Computed values

According to DFT (r2SCAN), a Zn atom (bonded to 3 O and 1 H; to 4 O without the defect; 1.73 Å from the defect) at interstitial H (charge -1; as H on metal; nearest metals Zn at 1.6 Å, Zn at 1.7 Å, Zn at 2.6 Å, Zn at 2.6 Å and Zn at 2.8 Å) in a-InZnO (In:Zn = 1:3) (remark: such values missed their lab check; a learned potential made the glass; usually not the lowest form at this charge; includes a lasting rearrangement of the glass) has a ⁶⁷Zn quadrupolar coupling constant C_Q of 20.2 MHz and an asymmetry parameter of the nuclear quadrupole interaction of 0.72.
According to r2SCAN+rVV10, Pca21-phase HfO2 doped with 6.25% La and 6.25% Al (cation-site basis) and containing 3.12% compensating O vacancies (O-site basis) (stress-free, one quasi-random Hf28La2Al2O62 cell) (remark: the polar phase is strongly distorted) has an effective coordination number of La of 7.2, a mean interatomic distance from La to its bonded neighbors of 2.423 Å, an effective coordination number of Hf of 6.4, a mean interatomic distance from Hf to its bonded neighbors of 2.119 Å, an effective coordination number of Al of 4.8 and a mean interatomic distance from Al to its bonded neighbors of 1.890 Å.
According to r2SCAN+rVV10, zinc blende AlN with B on 16.7% of the cation sites (stress-free, one quasi-random Al40B8N48 cell) has an effective coordination number of Al of 4.0, a mean interatomic distance from Al to its bonded neighbors of 1.877 Å, an effective coordination number of B of 3.9, a mean interatomic distance from B to its bonded neighbors of 1.655 Å, an effective coordination number of N of 3.7 and a mean interatomic distance from N to its bonded neighbors of 1.817 Å.
According to r2SCAN+rVV10//rev-vdW-DF2, the reaction C2H6* → 2 CH3* on Al/Sc-terminated Al3Sc(111) (remark: not checked against measurements) has an energy of reaction with all species adsorbed separately of 0.06 eV.
At the DFT (r2SCAN) level, a Ga atom (neighbours O at 1.84, 1.84, 1.85 and 1.86 Å; nearest metal Zn at 2.76 Å) in a-GaZnO (Ga:Zn = 1:2) (defect-free, quenched sample 1) (remark: not checked against measurements; a learned potential made the glass) shows a Ga 1s BE shift (initial state only) vs. mean Ga BE of the defect-free film of -0.07 eV.
At the DFT (r2SCAN) level, an O atom (neighbours In at 2.10 Å (which has 5 O), Zn at 2.13 Å (4 O), In at 2.13 Å (6 O), In at 2.17 Å (5 O)) in In-Ga-Zn oxide (amorphous, 4:2:3 metal atomic ratio) (defect-free, quenched sample 3) (remark: not checked against measurements; a learned potential made the glass) shows an O 1s BE shift (initial state only) vs. mean O BE of the defect-free film of 0.14 eV.
At the HSE06 on r2SCAN geometries level, InAs (space group F-43m) doped with 5.6×10²⁰ cm⁻³ Se occupying 3.12% of the As sublattice (periodic array of neutral dopants, at the undoped r2SCAN+rVV10 lattice, no spin-orbit coupling) (remark: this method missed its lab check) shows a theoretical shift in band-gap energy when the undoped host is given as many electrons, balanced by a uniform positive background charge of -0.036 eV.
According to DFT-PBEsol, the band of the antisymmetric Si-O stretch of O bonded to two Si (one mode per cell) at the reacting site before the step O-SiHCl2* + H2O → O-SiHCl(OH)* + HCl (earlier: SiHCl3 binds at O-H and loses Cl as HCl) on amorphous SiO2 with 4.1 OH per nm² (1.5 nm² cell) (remark: not checked against measurements; one small patch, and a learned potential made the glass) has an IR intensity per cell with the field normal to the surface of 250 km/mol.
According to scalar-relativistic r2SCAN, an isolated pair of neutral Tc and Os atoms (lowest electronic state found, spin-unrestricted) has a ⟨S^2⟩ at 0.8 Å separation of 4.08, a ⟨S^2⟩ at 0.9 Å separation of 3.82, a ⟨S^2⟩ at 1 Å separation of 3.79, a ⟨S^2⟩ at 1.1 Å separation of 3.78, a ⟨S^2⟩ at 1.2 Å separation of 3.76 and a ⟨S^2⟩ at 1.3 Å separation of 3.76.
According to harmonic transition-state theory on r2SCAN+rVV10//rev-vdW-DF2, CCCHCC* → CCHCC* + C* on Ru(10-11) (remark: the same calculation in rev-vdW-DF2 missed its lab check on barriers) has a base-10 logarithm of the forward reaction rate constant in s⁻¹ at 200 °C of 4.0, a base-10 logarithm of the forward reaction rate constant in s⁻¹ at 300 °C of 5.6, a base-10 logarithm of the forward reaction rate constant in s⁻¹ at 400 °C of 6.7 and a 300 °C reverse rate constant per site at unit coverages, log10(k/s⁻¹) of -2.0.
At the DFT (LDA) level, a parallel bilayer of CdI2-type CaCl2 on InSe in AbbA CaB stacking (sites lettered from the bottom, anions in capitals, strained to a common lattice) (remark: not checked against measurements) shows a VBM energy with the top-side vacuum level set to zero of -6.078 eV and a CBM energy referenced to the top-surface vacuum level of -4.423 eV.
At the rev-vdW-DF2//r2SCAN+rVV10 level, the ligand transfer F* + AlCl(CH3)2 → Cl* + AlF(CH3)2, which hands Cl to a top Hf atom (originally bonded to 5 F and 3 O; already with 1 Cl in place of as many F) on fluorinated (-111) surface of monoclinic HfO2 with 18.3 F atoms per nm² (1.31 nm² cell) (remark: r2SCAN+rVV10 missed its lab check on barriers; a lower path may exist; the ligand ends on another atom; the starting surface has a lower form; the surface is metastable, as it has a lower form) shows an overall barrier including desorption (largest rise from any state to a later one) of 1.22 eV.